DFT results

crystal; space group; functional; remark; mixing enthalpy with respect to P2/m YAgSn2S4 and P2/m YAgPb2S4 [meV per atom]
YAgSnPbS4; P2/m, #10; r2SCAN meta-GGA; doubtful: the cell and its end members may not have kept one structure; -8.558